Simulation summary

Compound	System	Functional	Remark	Result
gaseous YCl3(py)	name: trichloro(pyridine)yttrium	r2SCAN-D4//ωB97X-D3(BJ)	not checked against measurements	vertical ionisation energy (VIE) 9.66 eV; adiabatic ionization potential 9.38 eV; electron affinity at the fixed neutral geometry 1.07 eV; electron affinity (adiabatic) 1.59 eV; anion VDE 1.90 eV
gaseous MnCp(CO)(SMe2)	name: carbonyl(cyclopentadienyl)(dimethyl sulfide)manganese	r2SCAN-D4//ωB97X-D3(BJ)	not checked against measurements; this method's vertical and adiabatic electronic energies are in an impossible order, so at least one is poor	vertical ionisation energy (VIE) 6.15 eV
gaseous Mg(NEtMe)2	name: bis(ethylmethylamido)magnesium	B2GP-PLYP-D3(BJ)//ωB97X-D3(BJ)	not checked against measurements	vertical ionisation energy (VIE) 7.18 eV; adiabatic ionization potential 6.94 eV; electron affinity (adiabatic) 0.27 eV; anion VDE 0.99 eV
gaseous La(NH2)(NEtMe)2	name: amidobis(ethylmethylamido)lanthanum	PBE0-D3(BJ)//ωB97X-D3(BJ)	not checked against measurements	vertical ionisation energy (VIE) 6.70 eV; adiabatic ionization potential 6.36 eV; electron affinity at the fixed neutral geometry 0.25 eV; electron affinity (adiabatic) 0.36 eV; anion VDE 0.51 eV